First-principles data

compound & symmetry & functional & result \\
\hline
Li$_2$PuSbSe$_4$ & P2/m & DFT-r2SCAN & maximum integrated spin magnetization within an atomic sphere 4.81 μ_B \\
Hf$_3$NSc & Pmn2$_1$ & DFT-r2SCAN & minimum Hf–N interatomic distance 2.22 Å; minimum Sc–N interatomic distance 2.27 Å \\
AcFTe & P6$_3$/mmc & r2SCAN+rVV10 shifted to the HSE06 gap & computed onset–gap separation (E$_{onset}$ − E$_{gap}$) 0.18 eV; photon energy at which the direct absorption coefficient reaches 10 μm⁻¹ 3.34 eV; direct-transition absorption coefficient α(589 nm) 0.50 per μm; ideal PCE at 0.5 μm absorber thickness (direct transitions only) 16.6 % \\
AgFr$_5$O$_2$Te & P4/mmm & r2SCAN+rVV10 & average Bader volume of Fr 43.0 Å³; average Bader volume of Ag 33.0 Å³; average Bader volume of O 16.7 Å³; average Bader volume of Te 61.5 Å³ \\